DFT-r2SCAN gives LaBa3Sb2O9 (space group P-3m1) a shear modulus G of 62.1 GPa, a Young's modulus E of 159 GPa, a Poisson's ratio σ of 0.28, a theoretical density of 6.50 g/cm3, a bulk modulus of 120 GPa and a Ranganathan–Ostoja-Starzewski anisotropy index of 0.44. DFT-r2SCAN gives WAl (space group Fd-3m) a theoretical band-gap energy of 0.00 eV. DFT-HSE06 gives VCa2O3 (space group P-3m1) a theoretical smallest direct band-gap energy Eg,dir of 3.16 eV. DFT-r2SCAN predicts that In6CdK (space group P4/mmm) has an unscreened Drude plasma frequency ħω_p of 4.03 eV, a smallest principal value of unscreened ħω_p of 2.47 eV, an energy of the lowest-lying plasmon of 10.29 eV, a Q_LSP (−ε′/ε″) at 633 nm of 0.40, a solar absorptance αs (opaque) of 30 % and a visible light transmission (VLT) through a 10 nm film of 23 %. DFT-r2SCAN gives Ba2NiPt6P (space group R-3m) a mean Bader effective charge QB of Ba of 1.38 e, a mean Bader effective charge QB of Ni of 0.26 e, a mean Bader effective charge QB of Pt of -0.52 e and a mean Bader effective charge QB of P of 0.10 e. DFT-HSE06 predicts that LiAgUTe3 (space group Cmcm) has a theoretical smallest direct band-gap energy Eg,dir of 1.37 eV. DFT-r2SCAN predicts that Ba5Ru2O9Cl2 (space group P63/mmc) has a mean Bader effective charge QB of Ba of 1.61 e, a mean Bader effective charge QB of Ru of 2.04 e, a mean Bader effective charge QB of O of -1.16 e and a mean Bader effective charge QB of Cl of -0.84 e. DFT-r2SCAN gives IrAlSr2O6 (space group Fm-3m) an imaginary part of the dielectric constant due to interband transitions at 0.5 eV of 1.3, an imaginary part of the dielectric constant due to interband transitions at 0.75 eV of 20, an imaginary part of the dielectric constant due to interband transitions at 1 eV of 8.5, an imaginary part of the dielectric constant due to interband transitions at 1.25 eV of 0.32, an imaginary part of the dielectric constant due to interband transitions at 1.5 eV of 0.14 and an imaginary part of the dielectric constant due to interband transitions at 2 eV of 0.46. DFT-r2SCAN gives GaPtRh2 (space group P4/mmm) a bulk modulus of 239 GPa. DFT-r2SCAN predicts that NiTbGe3 (space group Cmmm) has an elastic tensor component C11 of 198 GPa, an elastic tensor component C12 of 67.3 GPa, an elastic tensor component C13 of 49.2 GPa, an elastic tensor component C22 of 263 GPa, an elastic tensor component C23 of 52.5 GPa and an elastic tensor component C33 of 186 GPa. DFT-r2SCAN gives AlAgLi (space group P3m1) an average Bader volume of Li of 3.5 Å³, an average Bader volume of Ag of 28.0 Å³ and an average Bader volume of Al of 14.8 Å³. DFT-r2SCAN gives La2Ca3SrSb2O12 (space group P1) a mean Bader effective charge QB of Sr of 1.62 e, a mean Bader effective charge QB of Ca of 1.59 e, a mean Bader effective charge QB of La of 2.16 e, a mean Bader effective charge QB of Sb of 3.03 e and a mean Bader effective charge QB of O of -1.40 e.